Simulation summary

At the GW (G₀W₀@HSE06) level, HfSi5N8 in I-4 (+2% biaxial strain in the (001) plane) shows a computed smallest valence-to-conduction band gap at the same k-point of 5.213 eV.